Q: What does r²SCAN molecular dynamics give for one impact of a neutral 25 eV Ar atom on tetragonal α-cristobalite SiO2(101) with 4.9 singly hydroxylated Si per nm² (incident along the normal, aimed at a point 0.1 Å from the highest Si atom, on a line that passes 0.87 Å from O at the top and 1.68 Å from H 0.1 Å above the top, slab at 0 K) (remark: not checked against measurements; a longer run might end differently; one trajectory, not a mean)?
A: The number of broken bonds remaining in the slab is 0.00.

Q: What does r²SCAN+rVV10 give for Re_2 cluster on the hydroxylated (-111) surface of monoclinic HfO2 with 2.3 nm⁻² terminal OH and 2.3 nm⁻² bridging OH (lowest form found, including any reaction with the surface) (remark: this method missed its lab check; may include a change of the surface itself; it reacts with the surface, and a lower structure may well be missing)?
A: The Eb = [n E_adatom/slab − E_cluster/slab − (n − 1) E_slab]/n is 1.76 eV.

Q: What does rev-vdW-DF2//r²SCAN+rVV10 give for SiMe3(NMe2) adsorbed on bare 4H-SiC(11-20) (coverage 0.93 per nm², intact) (remark: the same calculation in r2SCAN+rVV10 missed its lab check; at best metastable, as a reacted form is lower in r2SCAN+rVV10)?
A: The electronic adsorption energy ΔE_ads, exothermic negative is -1.64 eV.

Task: estimate the HSE result for the (Zn(Ga)–N(O)) defect complex in monoclinic Ga2O3 (charge +2, spin 1, on the Ga site with 4 O at a mean 1.84 Å and the O site with 3 Ga at a mean 1.91 Å, about C1 symmetry, nucleus: Ga with 5 O at 1.89 to 2.04 Å, 2.44 Å from the atom with the most spin) (remark: the ground state is unsure; the isotropic part lacks core polarization).
Answer: gallium-69 contact hyperfine constant -13.6 MHz and axial hyperfine coupling constant b of ⁶⁹Ga (with A∥ = a + 2b) 3.78 MHz

Task: estimate the HSE result for the (Zn(Al)–Hf(Al)) defect complex in w-AlN (charge -1, spin 1/2, about Cs symmetry, nucleus: Hf with 5 N at 2.04 to 2.90 Å, part of the defect and with the most spin).
Answer: Voronoi spin population of the atom 0.326 electrons, atomic s spin population ρs (PAW sphere) 0.004 electrons, p contribution to the site's PAW-sphere spin magnetisation 0.014 electrons and d-projected spin magnetization within the atom's PAW sphere 0.196 electrons

Task: estimate the HSE result for the (Zr(Al)–C(O)) defect complex in corundum (Al2O3) (charge 0, spin 1/2, about C1 symmetry, nucleus: Al with 5 O at 1.83 to 2.07 Å and 1 C at 1.94 Å, 1.94 Å from the atom with the most spin).
Answer: ²⁷Al CQ -11.8 MHz, asymmetry parameter of the electric-field-gradient (EFG) tensor 0.40, Voronoi spin population of the atom 0.009 electrons, atomic s spin population ρs (PAW sphere) -0.003 electrons, p contribution to the site's PAW-sphere spin magnetisation -0.001 electrons and d-projected spin magnetization within the atom's PAW sphere 0.004 electrons

Task: estimate the harmonic transition-state theory on RPBE//rev-vdW-DF2 result for the elementary step CH3CH(CH3)OH* → CH3CH(CH3)O* + H* on the Ru(0001) surface precovered by 3.1 Me-amd nm⁻² (1.59 nm² cell, Me-amd: N,N'-dimethylacetamidinate) (remark: may be too fast, as any rise to the separated fragments isn't counted; the reactant is unbound in this method, so this means little).
Answer: log10 of the forward rate coefficient in s⁻¹ at 200 °C -9.3, log10 of the forward rate coefficient in s⁻¹ at 300 °C -5.7 and log10 of the forward rate coefficient in s⁻¹ at 400 °C -3.2

Q: What does DLPNO-CCSD(T)/CBS//B3LYP-D4 plus ωB97M-V/SMD solvation give for the aqueous oxidation of the Si-H bond of SiH3-H by H2O2 with NH3 (3 further explicit waters, etchant at 1 mol/L, its parts already together, multistep oxidation) (remark: this method missed its lab check)?
A: The G(reactant complex) − G(separated reactants) at 25 °C is 26.5 kJ/mol, the free energy of the Si–O bond-forming transition state TS1 relative to the isolated reactants at 25 °C is 63.5 kJ/mol, the G(adduct intermediate) − G(separated reactants) at 25 °C is 58.7 kJ/mol, the G_rel of TS2 (H–O formation + Si–H scission + O–O scission + H transfer, 25 °C, zero at isolated reactants) is 105.8 kJ/mol and the Gibbs free energy change from the separated reactants to the product complex at 25 °C is -403.0 kJ/mol.

Q: What does r²SCAN on HSE06 geometries give for an Al(Ge) center in alpha-quartz GeO2 (charge +1, spin 1, about C2 symmetry, nucleus: Ge with 4 O at 1.73 to 1.76 Å, 4.02 Å from the atom with the most spin, mean of 2 alike) (remark: the isotropic part lacks core polarization)?
A: The a_iso(⁷³Ge) is 1.22 MHz and the ⁷³Ge dipolar hyperfine constant T (A∥ = a_iso + 2T) is -0.03 MHz.

Task: estimate the harmonic transition-state theory on RPBE//rev-vdW-DF2 result for the dissociation of adsorbed Hf(NH3)I3 into adsorbed Hf(NH3)I2 and I on the Hf/N-terminated HfN(100) surface.
Answer: log10 of the forward rate coefficient in s⁻¹ at 200 °C 10.6, log10 of the forward rate coefficient in s⁻¹ at 300 °C 10.9, log10 of the forward rate coefficient in s⁻¹ at 400 °C 11.1 and 300 °C reverse rate constant per site at unit coverages, log10(k/s⁻¹) 8.9

Task: estimate the PBEsol ΔSCF on r²SCAN geometries result for Ga on Ge's site next to interstitial Li in diamond-cubic Ge (Fd-3m) (at the measured lattice, charge 0, atom: Li with 1 Ga at 2.49 Å and 9 Ge at 2.56 to 2.89 Å, part of the defect) (remark: such values missed their lab check, which had only other elements; one k-point can split like atoms by about 0.3 eV).
Answer: Li 1s core-level shift with respect to the lithium interstitial in the +1 charge state -0.34 eV

Task: estimate the BEEF-vdW on rev-vdW-DF2 geometries result for an ordered monolayer of the amine C4H11N (R-NH2 → RNH2*, R = butyl) on bare MgO(100) (remark: not checked against measurements; a small difference, which magnifies errors).
Answer: incremental reaction energy per added molecule (3.25 → 3.79 nm⁻², negative if exothermic) 0.1 eV and incremental reaction energy per added molecule (3.79 → 4.55 nm⁻², negative if exothermic) -1.2 eV

Task: estimate the LAK with a full core hole on r²SCAN geometries result for the O atom (of those within 4 Å) whose 1s level changes most at an O vacancy (charge 0) in Ga-Zn-O in the amorphous phase (Ga:Zn at. ratio 5:1) (remark: such values missed their lab check; a learned potential made the glass; some sites include a lasting rearrangement of the glass).
Answer: O K-edge onset for O bonded to 3 Ga (σ = 0.25 Mb, 1 eV broadening, calibrated to expt. ZnO peak, avg. of 7 sites) 532.52 eV, site-averaged oxygen K-edge X-ray absorption onset for the 3 atoms bound to 3 gallium and 1 zinc (taken at 0.25 Mb after 1 eV broadening and calibration to the experimental peak of ZnO) 532.45 eV, O K-edge NEXAFS centroid position (528 to 548 eV, broadened by 1 eV, energy axis calibrated on the experimental ZnO peak, mean of 32 absorbing sites) 538.71 eV, O K-edge absorption centroid (528–548 eV, 1 eV broadening, calibrated to the measured ZnO peak, minimum over 32 sites) 538.17 eV, spectral centre of mass of the O K-edge absorption (528 to 548 eV, 1 eV smearing, calibrated using the measured peak of ZnO, maximum among 32 sites) 539.17 eV and site-to-site scatter of the normalized first moment of the O K-edge absorption spectrum (1σ, 32 sites) 0.26 eV

Q: What does transition-state theory on r²SCAN+rVV10 give for the reaction Si2H6 → SiH3* + SiH3* (dissociative adsorption) on bare Al(111) surface (1.10 nm² cell) (remark: this method missed its lab check on barriers; a lower path may exist)?
A: The log₁₀ of the rate of crossing the barrier from the gas, per free site, in s⁻¹, at p = 1 Torr and T = 100 °C is -10.7, the log₁₀ of the rate of crossing the barrier from the gas, per free site, in s⁻¹, at p = 1 Torr and T = 200 °C is -7.7, the log₁₀ of the rate of crossing the barrier from the gas, per free site, in s⁻¹, at p = 1 Torr and T = 300 °C is -5.7, the log₁₀ of the rate of crossing the barrier from the gas, per free site, in s⁻¹, at p = 1 Torr and T = 400 °C is -4.3, the log10 of the rate coefficient in s⁻¹ for crossing the barrier out of the adsorbed state at 100 °C is -4.5 and the log10 of the rate coefficient in s⁻¹ for crossing the barrier out of the adsorbed state at 200 °C is -0.8.